Within r²SCAN, orthorhombic Cu2HgSnSe2S2 (Fmm2) (at a temperature of 300 K) is found to have a median free path (heat carriers) of 48 nm, a median speed (heat carriers) of 1.7 km/s and a median lifetime (heat carriers) of 27 ps.